Simulation summary

Formula; System; Theory; Remark; Marcus barrier for electron capture in charge state +1 [eV]; Nonradiative hole capture barrier in the Marcus approximation, charge state 0 before capture [eV]
c-Si; sulfur–nickel defect pair (S_Si–Ni_i), total spin moment of 1 μB in the +1 charge state and 0 μB in the 0 charge state, with a metastable structure in the +1 charge state; DFT-r2SCAN; "it has rearranged away from the named sites; such barriers missed their lab check, and real ones can be far lower"; 0.20; 0.01